{"compound": "Fe2CoNiB4", "space_group": "Amm2", "system": "+1% biaxial strain parallel to (010)", "method": "PBEsol", "distance from B to its farthest first-shell neighbor [Å]": 2.144, "strain component in the direction normal to (010) [%]": -1.193}
{"compound": "GaB4As3PSb", "space_group": "P1", "system": "at 6 GPa", "method": "HSE06", "distance from B to its farthest first-shell neighbor [Å]": 2.248, "dilatation ΔV/V [%]": -4.356}
{"compound": "dimanganese boride (Mn2B)", "space_group": "Fddd", "method": "r2SCAN", "distance from B to its farthest first-shell neighbor [Å]": 2.144}
{"compound": "Mn3AlB4", "space_group": "Pmmm", "system": "+2% biaxial strain parallel to (001)", "method": "PBEsol", "distance from B to its farthest first-shell neighbor [Å]": 1.740, "strain component in the direction normal to (001) [%]": -1.238}
{"compound": "GaB2As2Sb", "space_group": "Imm2", "system": "+0.5% biaxial strain parallel to (100)", "method": "r2SCAN", "distance from B to its farthest first-shell neighbor [Å]": 2.310, "strain component in the direction normal to (100) [%]": -0.393}
{"compound": "BaBF5", "space_group": "Pmn21", "system": "+0.5% biaxial strain parallel to (001)", "method": "HSE06", "distance from B to its farthest first-shell neighbor [Å]": 1.415}
{"compound": "AlBPSb", "space_group": "Pm", "system": "-2% biaxial strain parallel to (001)", "method": "r2SCAN", "distance from B to its farthest first-shell neighbor [Å]": 2.296, "strain component in the direction normal to (001) [%]": 1.415}
{"compound": "C4H12Al2B12Cl12", "space_group": "P21/c", "system": "at 2 GPa", "method": "HSE06+D3", "distance from B to its farthest first-shell neighbor [Å]": 1.800, "dilatation ΔV/V [%]": -13.37}